{"compound": "Ti₄C₃N", "space_group": "No. 166", "system": "phosphorus dopant on a nitrogen site, substituted fraction x = 1/4", "method": "r2SCAN", "density of states within about 0.4 eV of the Fermi level [states/eV per atom]": 0.194}
{"compound": "TiCo2Al", "space_group": "P4/mmm", "system": "Fe substituting for Al, 25% Fe", "method": "LDA", "remark": "doubtful", "density of states within about 0.4 eV of the Fermi level [states/eV per atom]": 0.855, "spin polarisation near the Fermi level [%]": -11.95}
{"compound": "PtNi₃Si₄", "space_group": "No. 146", "system": "neutral antisite platinum on the silicon sublattice (next to 6 Ni, 1 Pt and 6 Si), 32-atom simulation cell", "method": "PBEsol", "density of states within about 0.4 eV of the Fermi level [states/eV per atom]": 0.325}
{"compound": "Hf₄ZrC₅", "space_group": "No. 166", "method": "TPSS", "density of states within about 0.4 eV of the Fermi level [states/eV per atom]": 0.152}
{"compound": "Zr₂TiN₃", "space_group": "No. 164", "system": "hafnium dopant on a titanium site, substituted fraction x = 1/4", "method": "PBE", "density of states within about 0.4 eV of the Fermi level [states/eV per atom]": 0.348}
{"compound": "WSiC₂", "space_group": "No. 160", "system": "gallium dopant on a silicon site, substituted fraction x = 1/7", "method": "r2SCAN+SOC", "density of states within about 0.4 eV of the Fermi level [states/eV per atom]": 0.331}
{"compound": "ZrCo₂", "space_group": "No. 227", "system": "nickel dopant on a cobalt site, substituted fraction x = 1/16", "method": "PBEsol", "density of states within about 0.4 eV of the Fermi level [states/eV per atom]": 1.212, "spin polarisation near the Fermi level [%]": -7.04, "largest spin moment on one atom [μB]": 0.176}
{"compound": "NiS", "space_group": "No. 164", "system": "neutral missing nickel atom, 36-atom simulation cell", "method": "PBE", "density of states within about 0.4 eV of the Fermi level [states/eV per atom]": 0.750}
{"compound": "Cu₃Ge", "space_group": "No. 187", "system": "iron dopant on a copper site (next to 12 Cu), Fe doping level: 3.7%", "method": "PBEsol", "density of states within about 0.4 eV of the Fermi level [states/eV per atom]": 0.368, "spin polarisation near the Fermi level [%]": -24.59, "net spin moment of the cell [μB]": 2.964, "largest spin moment on one atom [μB]": 2.732}
{"compound": "α-Sr₂VO₄", "space_group": "No. 139", "method": "r2SCAN+rVV10", "density of states within about 0.4 eV of the Fermi level [states/eV per atom]": 0.266, "spin polarisation near the Fermi level [%]": 94.72, "largest spin moment on one atom [μB]": 0.793}
{"compound": "V2TaNbO8", "space_group": "C222", "method": "PBE", "remark": "doubtful", "density of states within about 0.4 eV of the Fermi level [states/eV per atom]": 0.485, "spin polarisation near the Fermi level [%]": 89.58}
{"compound": "Ni₈Al₄Bi₃Sb", "space_group": "No. 8", "method": "LDA", "density of states within about 0.4 eV of the Fermi level [states/eV per atom]": 0.447, "energy of mixing from Ni2AlBi and Ni2AlSb in the Pmn21 structure [meV/atom]": 8.309}